Computed values

Q: What does GGA-PBEsol give for the band of the wag of BH2 bonded to two Ge (one mode per cell) at the reacting site after the step BH3(g) → BH2* + H* (at the two atoms of one dimer (bare Ge and bare Ge)) on clean Ge(001)-(2×1) surface (2.6 nm² cell) (remark: not checked against measurements; other bonds also changed, which the equation doesn't show; the product may have lower forms; rough, from few k-points)?
A: The in-plane infrared intensity I_x + I_y per cell is 63 km/mol.

Q: What does ωB97M-V//ωB97X-D3(BJ) give for gaseous PMe(NEtMe) (name: (ethylmethylamido)(methyl)phosphorus) (remark: not checked against measurements)?
A: The adiabatic ionisation energy is 6.05 eV.

Task: estimate the r2SCAN ΔSCF result for V_P-Si_In in zinc-blende indium phosphide in F-43m (charge 0, atom: Si with 3 P at 2.34 to 2.35 Å, part of the defect) (remark: such values missed their lab check; one k-point can split like atoms by about 0.3 eV; the frozen core may make Si's shifts 10 to 20% too large).
Answer: Si 2p BE shift referenced to the silicon-on-indium defect with charge +1 -1.66 eV, initial-state contribution to the Si 2p core-level shift relative to substitutional Si on the In site in charge state +1 -1.62 eV and core-hole screening contribution to the Si 2p binding-energy shift with respect to substitutional Si_In with charge +1 -0.04 eV

Task: estimate the result of a mean-field microkinetic model on r2SCAN+rVV10//rev-vdW-DF2 (worse than guessing on published processes) for thermal atomic layer deposition of Ti₅Si₃ on Si/Ti-terminated Ti₅Si₃(0001), first dose [Ti(N(CH₃)₂)4], second dose Si₂H₆ (doses: 10 Pa for 2 s then 100 Pa for 10 s, with 5 s purges) (remark: this model missed its lab check; the model has no sink for the precursor's carbon, so any that stays limits growth; no growth of Ti5Si3, with solid TiC favoured; that may be false, as this functional puts deposition too far uphill).
Answer: net Si growth per cycle at 100 °C 0.00 atoms/nm² and net Ti growth per cycle at 100 °C 0.00 atoms/nm²

Task: estimate the RPBE on r2SCAN+rVV10 geometries result for a wurtzite-type AlN(0001) capacitor with Ti-terminated TiN(111) electrodes at zero bias (8 cation planes thick, rock-salt TiN strained to fit the film, abrupt single-domain model, with 1 N added for each outermost cation at its top interface, polarized toward the top interface) (remark: not checked against measurements; sensitive to spin in the reference capacitor).
Answer: ΔΦ_Bn (top interface, vs. stoichiometric interface) 0.57 eV

Task: estimate the r2SCAN meta-GGA result for an O atom (bonded to 1 Ga and 2 Zn; 3.71 Å from the defect) at an O vacancy (charge +2; the missing O was bonded to 1 Ga and 2 Zn; nearest metals Zn at 2.5 Å, Zn at 2.5 Å, Ga at 2.8 Å, Ga at 3.1 Å and Ga at 3.4 Å) in amorphous Ga-Zn oxide (Ga:Zn = 1:1) (remark: such values missed their lab check; a learned potential made the glass; includes a lasting rearrangement of the glass).
Answer: C_Q (e²qQ/h) of ¹⁷O 4.33 MHz and η (EFG) 0.83

Task: estimate the B2GP-PLYP-D3(BJ)//ωB97X-D3(BJ) result for the gas-phase ion-pair formation e⁻ + SnCl2(NMe2)2 → SnCl2(NMe2)⁻ + NMe2⁺ (rearranged) + e⁻ (remark: not checked against measurements).
Answer: thermochemical threshold at 0 K 4.78 eV

Task: estimate the HSE06 hybrid DFT result for V_N-Sc_Al in 2H-aluminum nitride (charge -1, spin 1, about Cs symmetry, nucleus: N with 4 Al at 1.90 to 1.93 Å, 2.95 Å from the atom with the most spin).
Answer: ¹⁴N Fermi contact hyperfine constant 12.3 MHz, ¹⁴N dipolar HFCC A_dip (A∥ = A_iso + 2A_dip) 1.09 MHz, ¹⁴N nuclear quadrupole coupling constant 0.33 MHz, quadrupole asymmetry parameter 0.01, site spin magnetisation (Voronoi-cell integration) 0.058 electrons and site-projected net spin of s character (PAW sphere) 0.008 electrons

Task: estimate the PBEsol on r2SCAN geometries result for an extra Ti atom in amorphous Si2N2O (mean over cells' lowest sites) (remark: not checked against measurements; a learned potential made the glass; the guest binds to a flaw of the glass in some cells; this method may prefer other sites; inside a band).
Answer: trap level E_t − E_v (3+/2+) -0.72 eV

Q: What does DD-RSH-CAM give for a Ptᵢ center in rutile germania in P4₂/mnm?
A: The distance between Pt and its nearest neighbor O in the +4 charge state is 1.90 Å, the distance between Pt and its nearest neighbor O in the +3 charge state is 1.91 Å, the distance between Pt and its nearest neighbor O in the +2 charge state is 1.89 Å, the distance between Pt and its nearest neighbor O in the +1 charge state is 1.93 Å and the distance between Pt and its nearest neighbor O in the 0 charge state is 1.89 Å.

Task: estimate the ωB97X-D3(BJ) result for gaseous SiF3(hmds)⁻ (doublet, anion of: (bis(trimethylsilyl)amino)trifluorosilane) (remark: the ion is at best metastable).
Answer: largest F-Si-N angle (at the central atom) 104 degrees

Q: What does r2SCAN+rVV10 give for tetragonal (P42/nmc) Hf0.5Zr0.5O2 with Er on 6.25% of the cation sites and compensating vacancies on 1.56% of the O sites (clamped to the polar phase's (001) plane at -2% biaxial strain, in its own lowest orientation, one quasi-random Hf15Zr15Er2O63 cell)?
A: The mean bond length around O is 2.150 Å.

Task: estimate the rev-vdW-DF2//r2SCAN+rVV10 result for Si₂H₆ adsorbed on CH₃-terminated Si(111), with one CH₃ on each top Si atom (coverage 0.87 per nm², intact) (remark: not checked against measurements).
Answer: E_slab+ads − E_slab − E_ads,free -0.22 eV

Q: What does HSE06 hybrid DFT give for Hf on La's site next to interstitial O in hexagonal La2O3 in P-3m1 (in its lowest form at each charge) (remark: not checked against measurements)?
A: The algebraically smallest eigenvalue of P_ij, the elastic dipole tensor, in the +1 charge state with E_F at the valence-band edge (positive if the crystal expands) is -3.6 eV, the elastic dipole tensor, middle principal component, q = +1, E_F at VBM, positive if the defect expands the lattice is -1.2 eV and the largest eigenvalue of the defect force-dipole tensor at charge +1, with the Fermi level at the valence band edge (positive when the defect expands the lattice) is 8.7 eV.

Task: estimate the LAK on r2SCAN geometries result for an O atom (bonded to 2 In and 1 Ga; 2.94 Å from the defect) at an O vacancy with one H 2.3 Å away (charge +1; as H on metal; the missing O was bonded to 1 In, 1 Ga and 1 Zn; the metals nearest to the vacant site are In at 2.1 Å, Zn at 2.4 Å, Ga at 3.3 Å, In at 3.5 Å and Zn at 3.7 Å) in InGaZnO₄ (amorphous, low density, 5.24 g/cm³) (remark: such values missed their lab check; a learned potential made the glass; includes a lasting rearrangement of the glass).
Answer: C_Q (e²qQ/h) of ¹⁷O 4.95 MHz

Task: estimate the rev-vdW-DF2 result for one In atom filling a single Al vacancy in the top atomic layer of the Al-terminated (100) facet of NiAl (remark: this method missed its lab check on pure metals; the clean slab may be magnetic; run without spin, though it may be magnetic).
Answer: substitution energy of In for Al (In referenced to gas-phase InH₃ minus 3/2 H₂, Al to solid Al) -2.02 eV

Q: What does RPBE give for Bi/β-Mo₂N(001) (single adatom, clean surface) (unreacted with the surface) (remark: the same calculation in r2SCAN+rVV10 missed its lab check)?
A: The energy gain on adsorption of an isolated atom, E(slab) + E(free atom) − E(adatom/slab) is 3.39 eV.

Q: What does DFT-LDA give for antipolar orthorhombic Pbca Hf₀.₇₅Zr₀.₂₅O₂ with a titanium cation fraction of 6.25% (stress-free, one quasi-random Hf23Zr7Ti2O64 cell) (remark: not checked against measurements)?
A: The total energy relative to the ferroelectric orthorhombic phase (Pca21) is -16.1 meV per formula unit.

Q: What does harmonic transition-state theory on RPBE//rev-vdW-DF2 give for the reaction SiH3Cl* → SiH2Cl* + H* on Ni/Si-terminated NiSi(111) precovered with 1.3 iPr-amd per nm² (1.54 nm² cell, iPr-amd: N,N'-diisopropylacetamidinate) (remark: getting through the layer probably has a higher barrier; no saddle, as the path falls straight to the products)?
A: The log10 of the reverse rate constant in s⁻¹ at 300 °C, per site at unit coverages is -2.3 and the log10(reaction probability per collision from the gas) at 300 °C, site blocking by the layer ignored is -14.3.

Q: What does r2SCAN meta-GGA give for interstitial oxygen near the 4H-SiC(11-20)/SiO₂ interface (7.4 Å into the 4H-SiC from interface 2, bonded to 1 C + 2 Si at charge +2, bonded to 4 Si at charge -2) (remark: one site in one model; one charge is only metastable; the same calculation in HSE06 missed its lab check)?
A: The +1/0 CTL referenced to the 4H-SiC VBM is -0.03 eV and the 0/-1 CTL referenced to the 4H-SiC VBM is 3.02 eV.

Q: What does LAK on r2SCAN geometries give for an O atom (bonded to 1 In, 1 Ga and 2 Zn; 2.75 Å from the defect) at an O vacancy holding one H (charge -1; as H on metal; the missing O was bonded to 1 In, 1 Ga and 2 Zn; nearest metals Zn at 1.5 Å, Ga at 1.7 Å, Zn at 2.0 Å, In at 2.6 Å and Ga at 3.5 Å) in In-Ga-Zn oxide (amorphous, 1:3:6 metal atomic ratio) (remark: such values missed their lab check; a learned potential made the glass; metals trap two of the electrons, and in HSE06 such forms are almost never as stable as charge +1)?
A: The C_Q (e²qQ/h) of ¹⁷O is -2.15 MHz.

Task: estimate the rev-vdW-DF2//r2SCAN+rVV10 result for F-covered GaAs(110) at a coverage of 4.4 F atoms/nm², starting from the clean surface (1.35 nm² cell) (remark: a rebuilt layer, which a real surface needn't reach; r2SCAN+rVV10 missed its lab check on level shifts).
Answer: modification-induced vacuum level shift, measured against the potential deep inside the slab 0.91 eV

Task: estimate the r2SCAN with half a core hole result for an O atom (neighbours Zn at 1.87 Å (which has 4 O), Zn at 1.95 Å (4 O), In at 2.03 Å (5 O)) in amorphous oxide of In and Zn in the atomic ratio 1:1 (defect-free, quenched sample 5, 1 eV broadening, energy scale calibrated to ZnO's measured peak) (remark: such values missed their lab check; a learned potential made the glass).
Answer: O K-edge onset energy (σ = 0.25 Mb) 530.85 eV, centre of gravity of the oxygen K-edge X-ray absorption spectrum over 528–548 eV 538.61 eV, O K-edge XAS peak position (1st of 5 peaks) 533.5 eV, E_peak (O K-edge XAS, 2nd of 5 peaks) 534.7 eV, position of the 3rd of 5 oxygen K-edge X-ray absorption peaks 536.7 eV and position of the 4th of 5 absorption peaks at the O K edge 542.1 eV

Q: What does rev-vdW-DF2 give for O(ads) on the Si-terminated (021) face of ZrSi₂ (axes c < a < b, the most weakly bound atom of an adsorbed layer of 9.8 O atoms/nm² (6 per cell), with the others left on the surface, most stable site)?
A: The O vibrational frequency (lowest of three modes, frozen lattice) is 251 cm⁻¹, the ν_mid(O) (middle of 3 modes, fixed host) is 491 cm⁻¹ and the highest of the three vibrational frequencies of O (host atoms fixed) is 514 cm⁻¹.